First-principles data

[PET-OMat-S (machine-learned potential)] Cu2CoCrO4 (C2/m), biaxially strained by -1.2% in the (001) plane: highest zone-centre vibration of the computed cell = 714.2 cm⁻¹, energy relative to the unstrained cell = 2.174 meV/atom, mean in-plane stress, positive in tension = -2.696 GPa
[r²SCAN] BaMnSO (P2_1/m), with the lattice vectors of BaCoSO: highest zone-centre vibration of the computed cell = 645.9 cm⁻¹
[vdW-DF3-opt2] zinc selenide (P4_2/mnm): highest zone-centre vibration of the computed cell = 228.6 cm⁻¹
[SevenNet-0 (machine-learned potential)] Mo3WN2 (Pmm2): highest zone-centre vibration of the computed cell = 518.9 cm⁻¹, energy of mixing from Mo2N and W2N in the Pmmn structure = 14.71 meV/atom
[SevenNet-l3i5 (machine-learned potential)] Pd2AgGa (P4/mmm): highest zone-centre vibration of the computed cell = 217.5 cm⁻¹
[r2SCAN+D3(BJ)] HfSeHI (Cm): highest zone-centre vibration of the computed cell = 1094 cm⁻¹
[MACE-MPA-0 (machine-learned potential)] Au2TlBiCl6 (R-3): highest zone-centre vibration of the computed cell = 256.3 cm⁻¹
[PET-OMat-S (machine-learned potential)] InZr4Cu (P4/mmm): highest zone-centre vibration of the computed cell = 193.1 cm⁻¹
[PET-OMat-S (machine-learned potential)] SrAuSi3 (Fmm2): highest zone-centre vibration of the computed cell = 344.7 cm⁻¹
[HSE06] Rb2LaYO4 (P2/m): highest zone-centre vibration of the computed cell = 487.3 cm⁻¹
[r²SCAN] CuAgCoBr4 (I-4): highest zone-centre vibration of the computed cell = 233.5 cm⁻¹, largest spin moment on one atom = 2.500 μB, energy of mixing from Cu2CoBr4 and Ag2CoBr4 in the I-42m structure = -0.424 meV/atom
[rVV10] AuTlI4 (C2/m): highest zone-centre vibration of the computed cell = 170.7 cm⁻¹
[r²SCAN] BaSrH2N2 (Amm2): highest zone-centre vibration of the computed cell = 3260 cm⁻¹, energy of mixing from SrHN and BaHN in the Cmcm structure = 24.61 meV/atom
[PET-MAD-S 1.6 (machine-learned potential)] Si2CGe (Fmm2): highest zone-centre vibration of the computed cell = 718.5 cm⁻¹
[r2SCAN+D4] CsSiH2 (C2): highest zone-centre vibration of the computed cell = 1938 cm⁻¹
[HSE06] K2YCoO4 (Pm): highest zone-centre vibration of the computed cell = 631.2 cm⁻¹, largest spin moment on one atom = 1.831 μB